According to TASK, the point defect La<sub>Sr</sub> in cubic perovskite SrSiO<sub>3</sub> (1/8 substitution) (remark: doubtful) has a cell spin magnetic moment of 0.422 μ_B and a largest on-site spin moment of 0.038 μ_B.
At the AM05+U level, the point defect Cd<sub>Sc</sub><sup>×</sup> in Sc<sub>4</sub>CdZnO<sub>8</sub> [#216] (28-atom simulation cell) (remark: doubtful: the moment doesn't fit the electron count, so bands are partly filled on this k-mesh) shows a cell spin magnetic moment of 0.828 μ_B and a largest on-site spin moment of 0.135 μ_B.
According to r²SCAN, a neutral Ga vacancy (site 2 of 2) in InGa6P7 [R3] (28-atom cell) (remark: doubtful: the moment doesn't fit the electron count, so bands are partly filled on this k-mesh) has a cell spin magnetic moment of 2.785 μ_B and a largest on-site spin moment of 0.391 μ_B.
At the r²SCAN level, the point defect Zn<sub>Co</sub> in Heusler TaCo<sub>2</sub>Al (1/16 substitution) shows a cell spin magnetic moment of 15 μ_B and a largest on-site spin moment of 1.237 μ_B.
According to optB88-vdW, the point defect Sb<sub>i</sub><sup>×</sup> in LiMnSb [#129] (24-atom simulation cell) (remark: doubtful) has a cell spin magnetic moment of 0.413 μ_B and a largest on-site spin moment of 3.718 μ_B.
At the HSE06 level, S substituting for F (next to 1 Zn) in Fr2ZnF4 [I4/mmm] (1 in 20) shows a cell spin magnetic moment of 1 μ_B.
According to OFR2, the point defect Ni<sub>Zn</sub> in ZnO [#108] (1/16 substitution) has a cell spin magnetic moment of 2 μ_B and a largest on-site spin moment of 1.571 μ_B.
According to GGA-PBEsol, the point defect P<sub>S</sub> in braggite PdPt<sub>3</sub>S<sub>4</sub> (1/16 substitution) (remark: doubtful) has a cell spin magnetic moment of 0.209 μ_B and a largest on-site spin moment of 0.039 μ_B.
At the WC level, the point defect As<sub>Se</sub> (site 2 of 3) in La<sub>3</sub>AgSnSe<sub>7</sub> [#173] (1/14 substitution) (remark: doubtful) shows a cell spin magnetic moment of 0.330 μ_B and a largest on-site spin moment of 0.159 μ_B.
According to PBEsol+SOC, the point defect Sn<sub>Li</sub> in ilmenite LiNbO<sub>3</sub> (1/8 substitution) has a cell spin magnetic moment of 0.994 μ_B, a largest on-site spin moment of 0.432 μ_B and a maximum absolute m<sub>orb</sub> over all atomic sites of 0.003 μ_B.
According to LDA+U, the point defect Fe<sub>Zn</sub> in CdZn<sub>2</sub>O<sub>3</sub> [#119] (1/10 substitution) (remark: doubtful: the moment doesn't fit the electron count, so bands are partly filled on this k-mesh) has a cell spin magnetic moment of 4.889 μ_B and a largest on-site spin moment of 4.024 μ_B.
At the GGA-PBEsol level, the point defect Cr<sub>Mn</sub> in Na<sub>2</sub>MnTeO<sub>6</sub> [#146] (1/4 substitution) shows a cell spin magnetic moment of 11 μ_B and a largest on-site spin moment of 2.495 μ_B.
According to r2SCAN+rVV10, the point defect Sb<sub>Pb</sub> in Pb<sub>2</sub>Ti<sub>3</sub>O<sub>8</sub> [#2] (1/4 substitution) has a cell spin magnetic moment of 1 μ_B and a largest on-site spin moment of 0.314 μ_B.
According to r²SCAN, Cd substituting for Ta in ferroelectric LiTaO3 [R3c] (1 in 8) (remark: doubtful) has a cell spin magnetic moment of 1 μ_B.
At the vdW-DF-cx level, the point defect Cu<sub>i</sub><sup>×</sup> in LaZnF<sub>5</sub> [#15] (28-atom simulation cell) shows a cell spin magnetic moment of 1 μ_B and a largest on-site spin moment of 0.375 μ_B.
According to r²SCAN, the point defect Ag<sub>W</sub> in Ba<sub>2</sub>WO<sub>5</sub> [#62] (1/4 substitution) has a cell spin magnetic moment of 1 μ_B and a largest on-site spin moment of 0.350 μ_B.
At the GGA-PBEsol level, K substituting for Sr in SrV2O6 [C2/m] (1 in 6) (remark: doubtful: the moment doesn't fit the electron count, so bands are partly filled on this k-mesh) shows a cell spin magnetic moment of 0.680 μ_B and a largest on-site spin moment of 0.063 μ_B.
At the LDA level, the point defect Ge<sub>In</sub> in CuAu-ordered CuInS<sub>2</sub> (1/8 substitution) (remark: doubtful) shows a cell spin magnetic moment of 0.466 μ_B and a largest on-site spin moment of 0.068 μ_B.
At the HSE06 level, the point defect Br<sub>O</sub> in Ba<sub>2</sub>ScIrO<sub>6</sub> [#225] (1/18 substitution) shows a cell spin magnetic moment of 5 μ_B and a largest on-site spin moment of 1.173 μ_B.
According to rev-vdW-DF2, the point defect H<sub>i</sub><sup>×</sup> in TaIrCoAl [#160] (32-atom simulation cell) (remark: doubtful: the moment doesn't fit the electron count, so bands are partly filled on this k-mesh) has a cell spin magnetic moment of 0.778 μ_B and a largest on-site spin moment of 1.234 μ_B.
At the LDA level, N substituting for O (site 3 of 4) in Li2CrO4 [R-3] (1 in 24) shows a cell spin magnetic moment of 1 μ_B and a largest on-site spin moment of 0.612 μ_B.
At the rev-vdW-DF2 level, the point defect Sb<sub>Zr</sub> (site 2 of 2) in Mg<sub>2</sub>Zr<sub>3</sub>O<sub>8</sub> [#12] (1/6 substitution) (remark: doubtful) shows a cell spin magnetic moment of 0.495 μ_B and a largest on-site spin moment of 0.123 μ_B.
According to vdW-DF-cx, Cd substituting for Al in LiAlO2 [I41/amd] (1 in 10) has a cell spin magnetic moment of 1 μ_B and a largest on-site spin moment of 0.214 μ_B.
At the GGA-PBEsol level, Bi substituting for Pt (next to 3 Se and 3 Te) in a sheet of Pt3Se4Te2 (1 in 9) shows a cell spin magnetic moment of 0.998 μ_B and a largest on-site spin moment of 0.099 μ_B.
According to GGA-PBEsol, the point defect Si<sub>In</sub> in Ni<sub>3</sub>In [#194] (1/6 substitution) (remark: doubtful) has a cell spin magnetic moment of 1.876 μ_B.
At the HSE06 level, the point defect Ga<sub>Sb</sub><sup>×</sup> (site 1 of 4) in GaAl<sub>5</sub>Sb<sub>6</sub> [#25] (48-atom simulation cell) (remark: doubtful) shows a cell spin magnetic moment of 0.250 μ_B and a largest on-site spin moment of 0.047 μ_B.
At the mBEEF level, Mn substituting for Bi in MgBi2O6 [P42/mnm] (1 in 8) shows a cell spin magnetic moment of 2.015 μ_B and a largest on-site spin moment of 2.807 μ_B.
According to r2SCAN+rVV10, the point defect Co<sub>Ni</sub> in trirutile NiTa<sub>2</sub>O<sub>6</sub> (1/4 substitution) has a cell spin magnetic moment of 9 μ_B and a largest on-site spin moment of 2.633 μ_B.
According to LDA, the point defect Se<sub>Sb</sub><sup>×</sup> (site 2 of 4) in Bi<sub>2</sub>Sb<sub>4</sub>Se<sub>4</sub>Te<sub>5</sub> [#1] (30-atom simulation cell) (remark: doubtful) has a cell spin magnetic moment of 0.002 μ_B and a largest on-site spin moment of 0.000 μ_B.
At the AM05 level, the point defect Ag<sub>Zn</sub> (site 2 of 3) in wadsleyite-type Zn<sub>2</sub>SiO<sub>4</sub> (1/8 substitution) shows a cell spin magnetic moment of 1 μ_B and a largest on-site spin moment of 0.425 μ_B.
At the r²SCAN level, the point defect Re<sub>Zn</sub> (site 1 of 3) in 6H-ZnS (1/18 substitution) shows a cell spin magnetic moment of 1 μ_B and a largest on-site spin moment of 0.577 μ_B.
At the AM05 level, Pt substituting for Ni (site 1 of 4) in Mn3Fe3Co2Ni4 [P4mm] (25% Pt) (remark: doubtful) shows a cell spin magnetic moment of 13.08 μ_B.